Simulation summary

formula, symmetry, system, theory, remark, result
4H-SiC, P63mc, "P on C's site next to a vacancy of C, 4H polytype, charge 0, spin 1/2, on the hexagonal site of C and the quasi-cubic site of C, about Cs symmetry, nucleus: Si with 2 C at 1.95 Å, 1 P at 2.26 Å and 1 Si at 2.37 Å, 2.83 Å from the atom with the most spin", PBEsol on HSE06 geometries, this charge is never the stable one, net spin on the atom (in its Voronoi cell) 0.109 electrons
Si-I, -, "platinum on a lattice site paired with nitrogen on a lattice site, charge 0, spin 1/2, about C1 symmetry, nucleus: Si with 4 Si at 2.35 to 2.36 Å, 5.98 Å from the atom with the most spin", HSE06, this charge is never the stable one, net spin on the atom (in its Voronoi cell) 0.031 electrons; net s spin on the atom (in its PAW sphere) 0.003 electrons; net p spin on the atom (in its PAW sphere) 0.012 electrons; net d spin on the atom (in its PAW sphere) 0.001 electrons
monoclinic HfO₂, -, "tantalum substituting for hafnium, charge 0, spin 1/2, about C1 symmetry, nucleus: Hf with 7 O at 2.04 to 2.26 Å, 3.29 Å from the atom with the most spin", DD-PBE0 on HSE06 geometries, -, net spin on the atom (in its Voronoi cell) 0.001 electrons
C, Fd-3m, "Mg on C's site, charge +1, spin 3/2, about Td symmetry, nucleus: C with 3 C at 1.49 Å and 1 Mg at 1.87 Å, with the most spin, mean of 4 alike", r²SCAN on HSE06 geometries, -, net spin on the atom (in its Voronoi cell) 0.432 electrons
sinoite (Si₂N₂O), -, "missing nitrogen atom paired with an oxygen-on-nitrogen antisite, charge -1, spin 1/2, about C1 symmetry, nucleus: Si with 1 O at 1.65 Å, 2 N at 1.75 to 1.77 Å and 1 Si at 2.25 Å, 2.25 Å from the atom with the most spin", PBEsol on HSE06 geometries, -, net spin on the atom (in its Voronoi cell) 0.075 electrons
α-quartz SiO₂, P3₂21, "zinc substituting for silicon, charge -1, spin 1/2, about C2 symmetry, nucleus: Si with 4 O at 1.59 to 1.63 Å, 1.59 Å from the atom with the most spin, mean of 2 alike", r²SCAN on HSE06 geometries, -, net spin on the atom (in its Voronoi cell) 0.001 electrons
β-Si3N4, P63/m, "C on N's site next to C on Si's site, charge +2, spin 1/2, on the N site with 3 Si at a mean 1.73 Å, about Cs symmetry, nucleus: Si with 4 N at 1.71 to 1.80 Å, 4.1 Å from the atom with the most spin, mean of 2 alike", r²SCAN on HSE06 geometries, -, net spin on the atom (in its Voronoi cell) 0.005 electrons
monoclinic ZrO2, P21/c, "interstitial H next to interstitial O, charge 0, spin 1/2, about C1 symmetry, nucleus: Zr with 8 O at 2.10 to 2.40 Å, 2.21 Å from the atom with the most spin", PBEsol on HSE06 geometries, this charge is never the stable one, net spin on the atom (in its Voronoi cell) -0.007 electrons
indium gallium zinc oxide InGaZnO₄, P2/m, "rhodium substituting for gallium, Ga and Zn ordered in rows, charge +1, spin 1/2, about Cs symmetry, nucleus: Ga with 4 O at 1.88 to 1.91 Å, 3.15 Å from the atom with the most spin", r²SCAN on HSE06 geometries, -, net spin on the atom (in its Voronoi cell) -0.002 electrons